(100) V9Ir surface (No. 12), d_slab = 12.0 Å
functional: MACE-MPA-0 (machine-learned potential)
specific surface energy: 3.06 J m⁻²